According to RPBE//rev-vdW-DF2, the reaction Mo(N(CH3)2)4* → Mo(CH3NCH2)(N(CH3)2)3* + H* on Si-terminated tetragonal MoSi2(112) precovered with 4.8 H per nm² (surface cell area 1.65 nm²) (remark: the surface itself rearranges; the clean surface was searched harder than the layer; the clean surface's value is doubtful) has a transition-state destabilization relative to the clean surface, both energies referenced to the gas (positive = less stable) of 0.12 eV.
At the r2SCAN+rVV10//rev-vdW-DF2 level, the reaction Rh(C2H4)2(acac)* → Rh(C2H4)(acac)* + C2H4* on Rh(111) precovered with 10.2 H per nm² (1.57 nm² cell, acac: acetylacetonate) (remark: the same calculation in rev-vdW-DF2 missed its lab check on clean surfaces' barriers; DFT didn't follow the whole path; the slab's lower magnetic state isn't used; the clean surface's value is doubtful; it binds differently on the clean surface) shows a transition-state destabilization relative to the clean surface, both energies referenced to the gas (positive = less stable) of 0.56 eV.